Calculated properties

AgAlSiTe4 (space group I-4), +0.8% uniaxial strain along [001] / PET-OMAD-S (machine-learned potential) / total energy per atom referenced to zero strain 0.224 meV atom⁻¹ / tension-positive uniaxial stress 0.312 GPa
SnGe4Se5 (space group C2/m), -1% uniaxial strain along [100] / MACE-MPA-0 (machine-learned potential) / total energy per atom referenced to zero strain 0.324 meV atom⁻¹ / tension-positive uniaxial stress -0.433 GPa
HgGaCl4 (space group P-1), +2.4% uniaxial strain along [100] / r2SCAN+D3(BJ) / total energy per atom referenced to zero strain 0.644 meV atom⁻¹ / tension-positive uniaxial stress 0.416 GPa
tetragonal strontium hafnate (space group I4/mcm), +1.5% uniaxial strain along [110], other dimensions held / SCAN+rVV10 / total energy per atom referenced to zero strain 2.736 meV atom⁻¹ / tension-positive uniaxial stress 4.613 GPa
InSbSSe2 (space group P3m1), -0.5% uniaxial strain along [11-20] / PET-OMAD-S+D3(BJ) (machine-learned potential) / total energy per atom referenced to zero strain 0.130 meV atom⁻¹ / tension-positive uniaxial stress -0.374 GPa
ZrIrCo4 (space group F-43m), +1% uniaxial strain along [001] / PET-OMat-S (machine-learned potential) / total energy per atom referenced to zero strain 0.797 meV atom⁻¹ / tension-positive uniaxial stress 1.933 GPa
CaTiIrAl (space group P4/nmm), -0.5% biaxial strain in the (110) plane / PET-OMat-S (machine-learned potential) / total energy per atom referenced to zero strain 0.434 meV atom⁻¹ / mean biaxial stress (tension positive) -0.759 GPa
Zr8V (space group I4/mmm), +3% biaxial strain in the (001) plane, other dimensions held / r2SCAN (remark: doubtful) / total energy per atom referenced to zero strain 23.98 meV atom⁻¹
brownmillerite-type Sr2In2O5, +1.6% biaxial strain in the (100) plane / r2SCAN / total energy per atom referenced to zero strain 3.750 meV atom⁻¹ / mean biaxial stress (tension positive) 2.542 GPa
GaAl3AsSb3 (space group P3m1), -1% biaxial strain in the (10-10) plane / PBEsol / total energy per atom referenced to zero strain 1.997 meV atom⁻¹ / mean biaxial stress (tension positive) -1.142 GPa
Pb5Mg2Se2Te5 (space group R3m), +1.5% biaxial strain in the (0001) plane / GFN1-xTB (tight binding) / total energy per atom referenced to zero strain 2.833 meV atom⁻¹ / mean biaxial stress (tension positive) 1.140 GPa
HfTiVTa2C5 (space group Pm), +2.4% biaxial strain in the (001) plane, other dimensions held / MACE-MPA-0 (machine-learned potential) / total energy per atom referenced to zero strain 26.10 meV atom⁻¹ / mean biaxial stress (tension positive) 15.23 GPa
Fe5Al6 (space group Immm), +1% biaxial strain in the (010) plane, other dimensions held / PET-OMat-S (machine-learned potential) / total energy per atom referenced to zero strain 2.475 meV atom⁻¹ / mean biaxial stress (tension positive) 3.056 GPa
NaCa2Ga4 (space group Immm), -2.25% biaxial strain in the (100) plane, other dimensions held / PBEsol (remark: doubtful) / total energy per atom referenced to zero strain 10.10 meV atom⁻¹
MgPdAu6 (space group I4/mmm), -2.4% biaxial strain in the (001) plane / PBEsol (remark: doubtful) / total energy per atom referenced to zero strain 8.467 meV atom⁻¹
Sr3Sb2P (space group P-62m), +1.2% shear strain between [1-100] and [11-20] / r2SCAN / total energy per atom referenced to zero strain 0.301 meV atom⁻¹ / τ_shear 0.234 GPa
tetragonal indium monotelluride, +0.8% uniaxial strain along [001] / PET-OMat-S (machine-learned potential) / total energy per atom referenced to zero strain 0.264 meV atom⁻¹ / tension-positive uniaxial stress 0.308 GPa
Rb3SbF6 (space group R3), -2% biaxial strain in the (0001) plane / PBEsol / total energy per atom referenced to zero strain 3.287 meV atom⁻¹ / mean biaxial stress (tension positive) -1.122 GPa
Mg3La3NiPd2 (space group P-62m), -1% biaxial strain in the (10-10) plane / MACE-MPA-0 (machine-learned potential) / total energy per atom referenced to zero strain 1.267 meV atom⁻¹ / mean biaxial stress (tension positive) -0.846 GPa
Mg4CuGa (space group I422), +2.4% biaxial strain in the (110) plane, other dimensions held / PBEsol (remark: doubtful) / total energy per atom referenced to zero strain 7.803 meV atom⁻¹
CoNiCu4Al4 (space group Cm), +0.5% uniaxial strain along [001] / PET-OMat-S (machine-learned potential) / total energy per atom referenced to zero strain 0.107 meV atom⁻¹ / tension-positive uniaxial stress 0.511 GPa
Hg5SeTe4 (space group I-4m2), +3.6% shear strain between [001] and [110] / PBEsol / total energy per atom referenced to zero strain 2.646 meV atom⁻¹ / τ_shear 0.705 GPa
Pt9AuSn2 (space group P4/mmm), +2% biaxial strain in the (001) plane / r2SCAN (remark: doubtful) / total energy per atom referenced to zero strain 6.514 meV atom⁻¹
KNbO3 (space group Amm2), +1.5% shear strain between [001] and [100] / r2SCAN / total energy per atom referenced to zero strain 0.660 meV atom⁻¹ / τ_shear 1.231 GPa